Calculated properties

crystal  space group  system  theory  remark  surface energy [J/m²]
Sc5Ru4In  P4/mmm  (101) surface, 12.6 Å film  r²SCAN  -  2.1
As1 B3 P1 Sb1  No. 8  (010)-oriented surface, 6.8 Å film  LDA  doubtful: it includes the strain energy of another functional's geometry  1.7
Cu1 Ga3 Sc2  No. 156  (112̄0)-oriented surface, 8.4 Å film  PBEsol  -  1.6
B1 Ga1 Ta4  No. 124  (101)-oriented surface, 9.6 Å film  HSE12  doubtful: it includes the strain energy of another functional's geometry  3.2